r2SCAN meta-GGA gives a Zn atom (bonded to 4 O; 2.99 Å from the defect) at an O vacancy (charge +2; the missing O was bonded to 1 In and 2 Ga; nearest metals In at 2.1 Å, Ga at 2.6 Å, Ga at 2.7 Å, Ga at 2.8 Å and Zn at 3.0 Å) in amorphous InGaZnO4 (a-InGaZnO4) (remark: not checked against measurements; a learned potential made the glass; includes a lasting rearrangement of the glass; without the cell's charged background, about 0.2 eV higher per unit of positive charge; with the core hole its sign may differ) an initial-state Zn 1s binding-energy shift (relative to its element's mean in the defect-free film) of 0.29 eV and an initial-state Zn 1s binding-energy shift (relative to the same atom without the defect) of 0.41 eV.